Calculations on gaseous InMe3(OH2) with PBE0-D3(BJ) yield a shortest In-C distance, centre to ligand of 2.164 angstrom, a longest In–C distance from central atom to ligand of 2.176 angstrom, a coordination bond length In-O, central atom to ligand of 2.491 angstrom, a q_IAO of the central In of 0.97 e and a QTAIM charge on the central In of 1.29 e. With r2SCAN+rVV10, we obtain for phenol adsorbed on bare W(110) (coverage 0.88 × 10¹⁴ cm⁻², molecular state) a shortest adsorbate–surface C–W distance of 2.18 angstrom, a shortest adsorbate–surface O–W distance of 2.35 angstrom, a largest change in d(C–C) from the free to the adsorbed molecule of 0.083 angstrom, a largest-magnitude change in C-O bond length on adsorption (signed) of 0.053 angstrom and a largest-magnitude change in C-H bond length on adsorption (signed) of 0.026 angstrom. With HSE06-D3(BJ)//r2SCAN+rVV10, we obtain for the reaction Hf* + 4 F* + 2 H2(g) → Hf vacancy + HfH2F2(g) + 2 HF(g) at a top Hf atom (originally bonded to already come out onto the surface, 6.3 Å from its site, and has 6 F) on F-terminated m-HfO2(-111) (18.3 F nm⁻²) (rebuilt surface structure, A_cell = 1.31 nm²) (remark: r2SCAN+rVV10 missed its lab check on which materials etch; the surface has many rebuilt forms, and lower ones may exist; the surface is metastable, as it has a lower form) an energy change of the overall reaction per etched atom of 6.74 eV. Calculations on the reaction C2H4(g) → C2H4* (addition to dangling bonds; one C atom bonds to the bare site) at a bare C atom on 4H-polytype SiC(000-1) otherwise covered by H (neighbouring C capped by H, 0.98 nm² simulation cell) with ωB97M-V//r2SCAN+rVV10 with a CCSD(T) cluster correction (remark: r2SCAN+rVV10 missed its lab check on barriers) yield an activation energy from the adsorbed state of 0.18 eV, an ETS relative to separated reactants of -0.04 eV, a reverse barrier of 0.87 eV and an overall kinetic barrier (largest cumulative energy climb between any state and a later one) of 0.18 eV. With BEEF-vdW on rescaled rev-vdW-DF2 geometries, we obtain for C in place of one Ni atom in the top plane of the ferromagnetic Ni(111) surface (C displaced from the lattice site after relaxation) (remark: the same calculation in rev-vdW-DF2 missed its lab check on pure metals) a substitution energy with C referenced to gas-phase CH4 minus 2 H2 and Ni to ferromagnetic bulk Ni of 2.59 eV and a segregation energy relative to the equivalent site 4.0 Å below the surface (negative if this site is favored) of -0.72 eV. With r2SCAN on HSE06 geometries, we obtain for a fluorine interstitial defect (F(i)) in wurtzite gallium(III) nitride in P63mc, no. 186 (charge 0, spin 1/2, about Cs symmetry, nucleus: Ga with 4 N at 1.88 to 1.95 Å, 1.88 Å from the atom with the most spin) (remark: this charge is never the stable one) a CQ(⁶⁹Ga) of 17.9 MHz and a net spin within the atom's Voronoi cell of -0.005 electrons. Calculations on the reaction Si-F + H2O → Si-OH + HF of one molecule with one Si-F bond in FSG (SiOF) with 7 at.% F (modeled as Si36F8O68) (cleavage of one 1.58 Å bond chosen for a low-lying product, between an attacked Si bonded to 1 F and 3 O and a leaving F bonded to 1 Si) with transition-state theory on r2SCAN+rVV10 (remark: not checked against measurements; the glass is a bond-switching model; may be several orders of magnitude too high; no tunnelling or back reaction) yield a log10(k/s⁻¹) at 25 °C, with the molecule already next to the bond of -14.0 and a log10(r/s⁻¹) for the per-bond rate r at 25 °C and an equilibrium gas pressure of 1 bar of -14.0. With LDA, we obtain for monoclinic (P21/c) HfO2 with Ti on 6.25% of the cation sites (clamped to the polar phase's (001) plane at -3% biaxial strain, in its own lowest orientation, one quasi-random Hf30Ti2O64 cell) (remark: not checked against measurements) an energy above the polar Pca2_1 film of -47.4 meV per formula unit. With HSE06 on r2SCAN geometries, we obtain for an In atom (bonded to 4 O; to 5 O without the defect; 2.74 Å from the defect) at an O vacancy holding two H (charge +2; as one H on metal and a hydroxyl; the missing O was bonded to 2 In, 1 Ga and 1 Zn; nearest metals Ga at 1.9 Å, Zn at 2.4 Å, In at 2.7 Å, In at 3.0 Å and In at 3.7 Å) in amorphous 3:2:1 indium-gallium-zinc oxide (remark: such values missed their lab check, which had only other elements; a learned potential made the glass) a C_Q(¹¹⁵In) of -434 MHz. Calculations on the reaction [C4H9S]* + Ru(PhEt)(Et-chd) → [C4H9S]Ru(PhEt)* + Et-chd (Ru(PhEt)(Et-chd) = (1-ethyl-1,4-cyclohexadiene)(ethylbenzene)ruthenium) at a full inhibitor layer of butanethiol (bound by BuSH → C4H9S* + ½ H2; 5.6 per nm²), less one molecule per cell, on clean TiN(100) (1.78 nm² periodic slab, gas held at 10 Pa) with transition-state theory on rev-vdW-DF2//r2SCAN+rVV10 (remark: not checked against measurements; from a constrained structure, not a true saddle; its electronic state is in doubt; the reference layer relaxed to a lower form; with estimated vibrations) yield an Arrhenius activation energy at 250 °C, relative to the adsorbed state of 4.60 eV, a log10 of the rate constant from the adsorbed state in s⁻¹ at 250 °C of -30.4 and a log10 of the reaction probability at 250 °C of -45.1. With PBEsol + transition-state theory with r2SCAN vibrations, we obtain for the Rh adatom on MnP-structured RhSi(001) with Si termination (most stable termination, unreconstructed) (remark: the same calculation in r2SCAN missed its lab check on pure metals' adatoms; its lowest form is Si vacancy plus Si adatom plus Rh adatom; may depend on the cell's size; may not be converged with the cell's size; this ideal face wouldn't be stable in equilibrium) a log10 of the surface-defect hopping diffusivity in cm²/s at 300 °C, parallel to [010] of -9.1, a log10(δD_s / cm³ s⁻¹) at 100 °C along [010], stoichiometric crystal of -25.7, a log10(δD_s / cm³ s⁻¹) at 300 °C along [010], stoichiometric crystal of -20.9 and a log10(δD_s / cm³ s⁻¹) at 400 °C along [010], stoichiometric crystal of -19.6. Calculations on an In atom (bonded to 5 O; 3.06 Å from the defect) at interstitial H (charge -1; as H on metal; nearest metals In at 1.8 Å, Ga at 1.8 Å, Zn at 2.8 Å, Ga at 3.0 Å and In at 3.1 Å) in amorphous In-Ga-Zn oxide (In:Ga:Zn = 2:3:1) with r2SCAN (remark: such values missed their lab check, which had only other elements; a learned potential made the glass; usually not the lowest form at this charge; the sign means little, as η is near 1) yield a C_Q(¹¹⁵In) of 137 MHz and an electric field gradient asymmetry parameter of 0.90. With scalar-relativistic PBE0, we obtain for a free pair of neutral oxygen and hafnium atoms (lowest-energy state found, with respect to the isolated atoms) (remark: not checked against measurements) a V(r = 0.2 Å) of 9075.2 eV, a V(r = 0.25 Å) of 5534.8 eV, a V(r = 0.3 Å) of 3591.5 eV, a V(r = 0.35 Å) of 2399.0 eV, a V(r = 0.4 Å) of 1646.7 eV and a V(r = 0.45 Å) of 1163.7 eV. With DD-RSH-CAM, we obtain for Sc on In's site in ZnInGaO4 in R3m (remark: the carriers may be the host's own; a charge may not be stable; a further charge may be stable) a highest thermodynamically stable charge state of 2 e. With rev-vdW-DF2, we obtain for Al(CH3CH(CH2)CH3)F2 adsorbed on Al/Co-terminated CoAl(110) (remark: this method missed its lab check) a surface binding energy of the adsorbate, Eb (negative if bound) of -1.90 eV and a formation energy relative to Al(s), CH4(g), HF(g) and H2(g) of -2.03 eV. Calculations on breakdown of Co(CH2CHCH2)(CO)2 already adsorbed on Co/Si-terminated CoSi(100) into Co(CO)2* and CH2CHCH2* with optB88-vdW//rev-vdW-DF2 (remark: this method puts whole depositions too far uphill) yield an energy change of the surface reaction, each species adsorbed on its own of -0.36 eV. With r2SCAN, we obtain for substitutional Co on the Ni site at the Σ3 (112)[1-10] symmetric tilt grain boundary of CsCl-type NiAl (replacing nickel 1.3 Å from the grain-boundary plane, one solute atom for every 0.80 nm²) (remark: not checked against measurements) an E_seg relative to a substitutional site in bulk NiAl (negative if bound) of 0.06 eV. Calculations on SrAu2Al2 in P4/nmm (r2SCAN structure) with PBEsol yield a ballistic conductance per unit area across the (001) plane of 0.294 ×10¹⁵ S/m², a ballistic conductance per unit area across the (100) plane of 0.635 ×10¹⁵ S/m², a ballistic conductance per unit area across the (110) plane of 0.605 ×10¹⁵ S/m², a ballistic conductance per unit area across the (101) plane of 0.608 ×10¹⁵ S/m² and a ballistic conductance per unit area across the (111) plane of 0.592 ×10¹⁵ S/m². With ωB97M-V//ωB97X-D3(BJ), we obtain for the gas-phase dissociative ionization e⁻ + Ir(allyl)(CO) → Ir(allyl)⁺ + CO + 2 e⁻ (remark: not checked against measurements) a thermodynamic threshold (T = 0 K) of 9.30 eV. With PBE0-D3(BJ) on r2SCAN+rVV10 geometries, we obtain for one NO molecule in hydrogenated amorphous silicon carbonitride (a-SiCN:H, 39 at.% H, Si36N22C28H54 cell) (energetically preferred site in one glass model, centered 2.64 Å from the nearest atom of the unperturbed network, closest approach N–H at 2.39 Å) (remark: not checked against measurements; the glass is a bond-switching model; the search can miss sites where the gas takes an electron or reacts) an insertion energy (from the gas phase, negative when bound) of -0.25 eV. With r2SCAN, we obtain for molecular N2 at an interstitial site in a-In-Ga-O (In:Ga atomic ratio 1:1) (total charge 0, nitrogen present as molecular N2, not bound to any metal atom) (remark: a learned potential made the glass) a bond length d(N-N) of 1.093 angstrom, a harmonic frequency of the defect's highest localized mode with the host clamped of 2391 cm-1 and an average Bader effective charge of the N in question of -0.05 e. Calculations on gaseous PCl2(OEt) (name: dichloro(ethoxy)phosphine) with ωB97X-D3(BJ) yield a Hirshfeld charge on P of 0.28 e, a Hirshfeld charge per Cl atom of -0.11 e and a Hirshfeld fragment charge of the ethoxido ligand of -0.05 e. With scalar-relativistic Hartree-Fock, we obtain for an isolated pair of neutral H and Au atoms (lowest electronic state found, relative to the separate atoms) (remark: not checked against measurements) a V(r = 0.7 Å) of 40.42 eV, a V(r = 0.8 Å) of 22.53 eV, a V(r = 0.9 Å) of 12.22 eV, a V(r = 1 Å) of 6.144 eV, a V(r = 1.1 Å) of 2.530 eV and a V(r = 1.2 Å) of 0.407 eV. Calculations on gaseous [(Cu(iPr-amd))2]⁺ (doublet, cation of: (N,N'-diisopropylacetamidinato)copper dimer) with ωB97X-D3(BJ) yield a separation between the copper atoms of 2.326 angstrom and a shortest Cu–N interatomic distance of 1.867 angstrom.